GGA-PBEsol run on Mg2SnSiN4 (space group P21), neutral N vacancy (site 1 of 4), 32-atom cell, from the pure elements finished: formation energy = 2.2 eV
GGA-PBEsol run on MnAu5Cu2 (space group #55), neutral Cu-site vacancy (VCu), 32-atom cell, from the pure elements finished: formation energy = 0.6 eV
MACE-MPA-0 (machine-learned potential) run on Ti2Te3 (space group #148), neutral Ti-site vacancy (VTi) (8-fold site), 30-atom cell, Te-rich finished: formation energy = -0.9 eV
HSE run on Chevrel-phase Mo6BiSe8, neutral Mo-site vacancy (VMo), 30-atom cell, from the pure elements (remark: doubtful: it includes the strain energy of another functional's geometry) finished: formation energy = 2.2 eV
PET-OMat-S (machine-learned potential) run on Rb2MnI6 (space group #225), neutral I antisite on the Mn site (IMn), 36-atom cell, from the pure elements finished: formation energy = 2.2 eV
HSE06+D3(BJ) run on Hf2ZrS4Se2 (space group P3m1), neutral S interstitial, 36-atom cell, from the pure elements (remark: doubtful: it includes the strain energy of another functional's geometry) finished: formation energy = 0.7 eV
r2SCAN+SOC run on Ba9In4N (space group #2), neutral Ba-site vacancy (VBa) (3-fold site), 28-atom cell, from the pure elements (remark: doubtful: it includes the strain energy of another functional's geometry) finished: formation energy = 1.6 eV
HSE run on Ge3Si (space group #5), neutral Si antisite on the Ge site (SiGe) (site 5 of 5), 24-atom cell, Ge-rich (remark: doubtful: it includes the strain energy of another functional's geometry) finished: formation energy = -0.7 eV
PET-OMat-S (machine-learned potential) run on HfTi3VN5 (space group #8), neutral Ti-site vacancy (v_Ti) (site 2 of 3), 30-atom cell, from the pure elements finished: formation energy = 2.7 eV
MACE-MPA-0 (machine-learned potential) run on Ti3Cr2Si3 (space group #193), neutral interstitial H (H_i), 32-atom cell, from the pure elements finished: formation energy = -0.5 eV
SCAN+rVV10 run on Pt9Pd2Au (space group #123), neutral Pd antisite on the Pt site (PdPt) (site 2 of 4), 24-atom cell, from the pure elements (remark: doubtful: it includes the strain energy of another functional's geometry) finished: formation energy = -0.1 eV
MACE-MPA-0+D3(BJ) (machine-learned potential) run on MgZn6O7 (space group #160), neutral Zn-site vacancy (VZn) (site 3 of 6), 42-atom cell, from the pure elements finished: formation energy = 4.9 eV
r²SCAN run on Ti6Ga2O (space group #225), neutral O-site vacancy (VO), 36-atom cell, from the pure elements finished: formation energy = 6.1 eV
GGA-PBEsol run on AuInBi (space group #156), neutral Bi antisite on the In site (BiIn) (site 3 of 3), 36-atom cell, from the pure elements finished: formation energy = 0.4 eV
r²SCAN run on Pt3AgCu2Al2 (space group #47), neutral Cu antisite on the Al site (CuAl), 32-atom cell, from the pure elements finished: formation energy = 1.3 eV
HSE run on MgZn7S5Se3 (space group #156), neutral S antisite on the Se site (SSe) (site 3 of 3), 48-atom cell, from the pure elements (remark: doubtful: it includes the strain energy of another functional's geometry) finished: formation energy = -0.2 eV